First-principles data

| formula | space group | method | remark | Ba₄Ir₂O₉–Sr₄Ir₂O₉ mixing energy (P3̄m1 endmembers as reference) [meV per atom] |
|---|---|---|---|---|
| BaSr3Ir2O9 | P-3m1 | r²SCAN | doubtful: the cell and its end members may not have kept one structure | 43.62 |